tBuCOOH adsorbed on β-Si3N4(0001) with 6.0 F and 6.0 NH per nm², coverage 0.67 × 10¹⁴ cm⁻², molecular state by r2SCAN+rVV10 (remark: not checked against measurements) => adsorbate binding energy E_b (more negative = stronger binding) -0.81 eV
HF adsorbed on Al-terminated Al3Ti(110) by RPBE//rev-vdW-DF2 (remark: the same calculation in rev-vdW-DF2 missed its lab check) => adsorption energy ΔE_ads (exothermic negative) -0.14 eV
Si3H8 on hydroxylated α-Al2O3(0001) with 15.3 bridging OH per nm², coverage 0.73 × 10¹⁴ cm⁻², molecular state by r2SCAN+rVV10 (remark: not checked against measurements) => adsorbate binding energy E_b (more negative = stronger binding) -0.48 eV
SiHI3 adsorbed on δ-Ni2Si(100) (b < a < c setting) with Ni termination by RPBE//rev-vdW-DF2 (remark: the same calculation in rev-vdW-DF2 missed its lab check; some starts fell apart, so it may be short-lived) => adsorption energy ΔE_ads (exothermic negative) -1.10 eV, formation energy referenced to gas-phase HI, SiH4 and H2 -2.90 eV